Simulation summary

With r2SCAN, we obtain for L10 FeNi (at 1.5 GPa) a calculated energy gap of 0.0 eV.